Simulation summary

Within BEEF-vdW, a neutral vacancy on the indium sublattice (next to 2 As, 1 P and 1 Sb) in In8PAs6Sb [#25] (32-atom cell, from the pure elements) (remark: doubtful: it includes the strain energy of another functional's geometry) is found to have an E_form of 1.55 eV. A neutral Si-on-Ni antisite (site 1 of 2) in CoNi3Si8 [Fmmm] (24-atom cell, from the pure elements) was studied in DFT (LDA) (remark: doubtful: it includes the strain energy of another functional's geometry), where its E_form equals 3.28 eV.